r2SCAN+rVV10 + harmonic transition-state theory on rescaled rev-vdW-DF2 geometries and vibrations gives outward hopping of atomic H at the Mo(111) facet (1.9 H atoms/nm², from its most stable site up to 2.15 Å deep to that on the surface, no tunneling) (remark: the same calculation in rev-vdW-DF2 missed its lab check; run without spin, though it may be magnetic) a log10 k (k in s⁻¹) at 200 °C of 9.1, a log10 k (k in s⁻¹) at 300 °C of 9.8 and a log10 k (k in s⁻¹) at 400 °C of 10.4.
BEEF-vdW + harmonic transition-state theory on rescaled rev-vdW-DF2 geometries and vibrations gives outward hopping of atomic O at the Ru(0001) facet (the most weakly bound atom of an adsorbed layer of 10.5 O atoms/nm² (6 per cell), with the others left on the surface, from its most stable site up to 2.15 Å deep to that on the surface) (remark: not checked against measurements) a log10 k (k in s⁻¹) at 200 °C of 0.9, a log10 k (k in s⁻¹) at 300 °C of 3.1 and a log10 k (k in s⁻¹) at 400 °C of 4.6.